PBEsol ΔSCF on r2SCAN+rVV10 geometries run on pristine ruthenium (0001) substrate, surface Ru atom (bonded to 9 Ru, and to Si of the adsorbate; level with the adsorbate-free surface's top heavy atom; one of 3 alike) beside intact adsorbed SiF2, coverage 0.99 × 10¹⁴ cm⁻² (remark: its lab check passed, but had no case like this) finished: core-level Ru 3d5/2 binding energy (from the Fermi level, calibrated to one measured line) = 279.58 eV, core-level Ru 3d5/2 binding-energy shift (relative to the substrate's own line) = -0.41 eV